Compound  Symmetry  Method  Elastic tensor component C15 [GPa]
rhombohedral Ba6RhPt  R-3, rhombohedral  DFT (r2SCAN)  -0.9